Simulation summary

crystal, symmetry, case, method, result, experiment
SiSe2, Fd-3m, -, LDA, density of states within about 0.2 eV of the Fermi level 0.867 states/eV per atom, -
Zn3Se2Te, I-4m2, -, HSE, onset of strong absorption (10 per μm) 3.551 eV; reflectance at 589 nm 21.05 %; refractive index at 589 nm 2.695; extinction coefficient at 589 nm 0.015; refractive index at 193 nm 2.538; extinction coefficient at 193 nm 2.530, -
tetragonal Co₃CrV₄, P4/mmm, "+2% biaxial strain in the (001) plane, other dimensions held", GGA-PBEsol, mean distance to the nearest neighbour 2.501 Å; shortest distance from V to its first shell of neighbours 2.492 Å; longest distance from V to its first shell of neighbours 2.924 Å, -
MoPdSi, Pnma, -, GGA-PBEsol, bulk modulus 232 GPa, -
rhombohedral CSi₈Sn, R3m, -2.4% uniaxial strain along [11-20], r²SCAN, lattice constant a 3.786 Å; lattice constant c 47.15 Å; density 3.077 g/cm³; mean distance to the nearest neighbour 2.238 Å; shortest distance from Sn to its first shell of neighbours 2.476 Å; longest distance from Sn to its first shell of neighbours 2.578 Å, -
tetragonal LaNi₂Sb₂, I4/mmm, -, HSE, density of states within about 0.2 eV of the Fermi level 0.292 states/eV per atom, -
rhombohedral Al₆C₃N₂, R3̄m, -1% uniaxial strain along [1-100], r²SCAN, lattice constant c 40.24 Å; density 3.068 g/cm³; mean distance to the nearest neighbour 1.895 Å; shortest distance from Al to its first shell of neighbours 1.816 Å; longest distance from Al to its first shell of neighbours 2.005 Å; mean transverse strain 0.246 %, "unstrained Al6C3N2 (R-3m): a = 3.248, c = 40.03 Å (X-ray diffraction), density = 3.076 g/cm³ (X-ray density, X-ray diffraction)"
tetragonal F₂Hg, P4₂/mnm, -, MS-B86bl, hole mass (harmonic mean over directions) 3.235 m_e, -